First-principles data

crystal & space group & system & functional & remark & result \\
\hline
4H-silicon carbide & P6$_{3}$mc, #186 & boron–gallium complex (B$_\text{C}$–Ga$_\text{Si}$), charge-state-specific ground-state geometry & HSE06 & not checked against measurements & CTL (0/-1) referenced to the valence band edge, cell volume changed hydrostatically by -1.5% 1.102 eV; CTL (0/-1) referenced to the valence band edge, cell volume changed hydrostatically by +1.5% 1.098 eV; (0/-1) charge transition level above the VBM at -2% biaxial strain in the (001) plane 1.092 eV; (0/-1) charge transition level above the VBM at +2% biaxial strain in the (001) plane 0.987 eV; (0/-1) charge transition level above the VBM at -1% strain under uniaxial stress along [100], most favorable defect orientation 1.065 eV; (0/-1) charge transition level above the VBM at +1% strain under uniaxial stress along [100], most favorable defect orientation 1.082 eV \\
aluminum nitride & - & hafnium–nitrogen complex (Hf$_\text{Al}$–N$_\text{i}$), charge-state-specific ground-state geometry & HSE06 & not checked against measurements & CTL (0/-2) referenced to the valence band edge, cell volume changed hydrostatically by -1.5% 4.357 eV; CTL (0/-2) referenced to the valence band edge, cell volume changed hydrostatically by +1.5% 4.352 eV; (0/-2) charge transition level above the VBM at -2% biaxial strain in the (001) plane 4.475 eV; (0/-2) charge transition level above the VBM at +2% biaxial strain in the (001) plane 4.185 eV; (0/-2) charge transition level above the VBM at -1% strain under uniaxial stress along [100], most favorable defect orientation 4.365 eV; (0/-2) charge transition level above the VBM at +1% strain under uniaxial stress along [100], most favorable defect orientation 4.316 eV \\